Simulation summary

According to HSE, polar orthorhombic (Pca21) ZrO2 with Gd on 12.5% of the cation sites, Si on 6.25% of the cation sites and compensating vacancies on 3.12% of the O sites (stress-free, one quasi-random Zr26Gd4Si2O62 cell) (remark: not checked against measurements; the polar phase is strongly distorted) has a bulk modulus (Voigt–Reuss–Hill average) of 172 GPa and a G_VRH of 79 GPa.
At the LDA level, polar orthorhombic (Pca21) ZrO2 with Lu on 6.25% of the cation sites and Ta on 6.25% of the cation sites (stress-free, one quasi-random Zr28Lu2Ta2O64 cell, uniform polarization reversal with oxygen crossing the cation planes, through Pbcm) (remark: not checked against measurements) shows a ferroelectric switching energy barrier of 131.1 meV per formula unit, an energy of the polarization-reversed state with respect to the starting state, for a fixed dopant arrangement of -0.3 meV per formula unit and a P_s = ΔP/2 along the c axis of 66.2 μC/cm2.
At the r2SCAN+rVV10 level, one triplet O2 molecule in OH-containing amorphous SiO2 (OH/Si molar ratio 1/6, cell composition Si36O75H6) (at one cell's bottleneck, in a ring of 7 Si and 7 O atoms, centred 2.12 Å from the nearest atom of the undisturbed glass, closest contact O to H 2.20 Å) (remark: not checked against measurements; the glass is a bond-switching model; the search can miss sites where the gas takes an electron or reacts) shows a bottleneck energy of the easiest permeation path through the glass, relative to the permeant in vacuum of 0.96 eV, a migration energy E_m (deepest site to the peak of the lowest-barrier path across the glass) of 1.25 eV and a zero-point energy (ZPE) correction to the energy barrier for permeation of 0.05 eV.
At the r2SCAN+rVV10 level, H adsorbed on clean W(110), coverage 28.3 nm⁻² (0.85 nm² cell) shows a number of back bonds broken in the simulation cell of 0.0.